Calculated properties

Q: What does a mean-field microkinetic model on rev-vdW-DF2 (worse than guessing on published processes) give for thermal atomic layer deposition of MoSi₂ from MoO₂Cl₂ followed by SiCl₄ and then H₂ on the Mo/Si-terminated (110) surface of tetragonal MoSi₂ (doses: 10 Pa for 2 s then 100 Pa for 10 s then 100 Pa for 10 s, with 5 s purges) (remark: this model missed its lab check; by-products leave only because the model's crowding weakens their binding; self-limited growth, off the film's composition, with solid SiO2 favoured)?
A: The net Mo growth per cycle (300 °C) is 1.1 atoms/nm², the net Si growth per cycle (300 °C) is 0.070 atoms/nm², the net Mo growth per cycle (400 °C) is 2.9 atoms/nm² and the net Si growth per cycle (400 °C) is 0.00 atoms/nm².